With DFT-r2SCAN, we obtain for Sn5AuP4 [#139] an elastic constant C33 of 166.7 GPa, an elastic constant C44 of 22.74 GPa, a Poisson's ratio (Voigt–Reuss–Hill average) of 0.293, a vL (polycrystal) of 4.309 km/s, a transverse elastic wave velocity in the polycrystal of 2.333 km/s and an elastic Debye temperature θD of 277.7 K. Calculations on ZnSr2NAs [#11] with PET-OMAD-S (machine-learned potential) yield a polycrystalline shear modulus in the Voigt-Reuss-Hill approximation of 33.80 GPa, a Young's modulus (Voigt–Reuss–Hill average) of 83.64 GPa, a Poisson's ratio (Voigt–Reuss–Hill average) of 0.237, a vL (polycrystal) of 4.445 km/s, a transverse elastic wave velocity in the polycrystal of 2.609 km/s and an elastic Debye temperature θD of 307.1 K.